According to r2SCAN molecular dynamics, a lattice Si atom given an initial recoil energy in C1 Si1 in P6<sub>3</sub>mc, #186 (4H polytype, PKA on one of the inequivalent sites, coordinated by 4 C, 192-atom supercell at 0 K, recoil direction about 3° from [000-1] and 68° from the direction to a bonded neighbor, impact parameter 0.2 Å with the C atom 3.1 Å ahead) (remark: not checked against measurements; the damage lies in a narrow window, as a stronger kick left none; from the kinematics of one head-on collision with a free atom) has a threshold Xe ion energy for any lasting displacement damage of 70.6 eV and an E<sub>min</sub> of electrons to transfer E<sub>d</sub> (any surviving defect) of 382 keV.